Simulation summary

Task: estimate the BEEF-vdW result for ordered Zr₀.₂₅Ti₀.₇₅CoNiZn (No. 23).
Answer: computed bandgap energy 0.00 eV

Task: estimate the hybrid DFT (HSE06) result for a (101̄0) slab of HfN (No. 194) (5.4 Å film).
Answer: computed bandgap energy 0.00 eV
In the lab, bulk HfN (Fm-3m) shows a band gap of 0 eV (a metal, no gap).

Task: estimate the rVV10 result for a 2D form of ordered In₀.₅Ga₀.₅Se₀.₇₅Te₀.₂₅ (No. 6) (3 layers).
Answer: computed bandgap energy 0.36 eV

Q: What does r2SCAN+SOC give for a (010) slab of Ta₅Sn (No. 65) (13.7 Å film)?
A: The computed bandgap energy is 0.00 eV.

Task: estimate the DFT (r2SCAN) result for a (010) slab of La₂YRhPd₂Sn₃ (about 13 Å thick ({10-10} on the underlying hexagonal axes)).
Answer: computed bandgap energy 0.00 eV

Q: What does hybrid DFT (HSE06) give for the (110) surface of TaRuO4 (I41md) (7.2 Å film) (remark: doubtful)?
A: The computed bandgap energy is 1.08 eV.

Task: estimate the HSE12 result for a (100) slab of Sc₂Se (No. 62) (3.6 Å film) (remark: doubtful).
Answer: computed bandgap energy 0.40 eV

Task: estimate the PBEsol+DMFT result for a (001) slab of Ti₃Rh (No. 63) (8.8 Å film).
Answer: computed bandgap energy 0.00 eV

Q: What does hybrid DFT (HSE06) give for a (001) slab of BiAlO₃ (about 10 Å thick (on the ordered crystal's own axes))?
A: The computed bandgap energy is 2.99 eV.

Q: What does DD-r2SCANH give for CsRb₂TaS₂Se₂ (No. 42)?
A: The computed bandgap energy is 4.41 eV.

Q: What does DFT (PBEsol) give for a (001) slab of CoCrP₂ (No. 11) (5.8 Å film)?
A: The computed bandgap energy is 0.00 eV.

Task: estimate the TASK result for Pt₁₀PbGeP₂ (No. 139).
Answer: computed bandgap energy 0.00 eV